Calculated properties

yttrium cobalt aluminum silicide Y<sub>3</sub>CoAl<sub>3</sub>Si<sub>2</sub> [P-62m] by r2SCAN => states at the Fermi level 0.26 per eV per atom